Calculated properties

r²SCAN predicts that B on Ga's site in zinc-blende GaP in F-43m has a shortest B–P bond length, q = 0 of 2.08 angstrom and a boron displacement from the lattice site in the 0 charge state of 0.02 angstrom.